Calculated properties

r2SCAN run on RbMn2NTe in I4mm finished: maximum on-site magnetic moment = 3.54 Bohr magnetons, saturation magnetic polarisation Js = 0.00 T, min(E_non-FM) − EFM = -448 meV per magnetic atom
r2SCAN run on Fe3CrO6 in R-3, rhombohedral finished: maximum on-site magnetic moment = 3.77 Bohr magnetons, saturation magnetic polarisation Js = 0.24 T, min(E_non-FM) − EFM = -307 meV per magnetic atom
r2SCAN run on Mn2Mo3O8 in P3m1, trigonal finished: crystallographic density Dx = 5.84 g/cc, formation energy ΔEcp relative to the most competing phases = 58 meV atom⁻¹, cohesive energy Ec = 5.59 eV per atom [measured: Mn2Mo3O8 (P63mc): density = 5.75 g/cm³ (pycnometry)]
PBE run on TbPdZn in P-62m (remark: 4f moments left out) finished: net magnetization = 0.00 μB/atom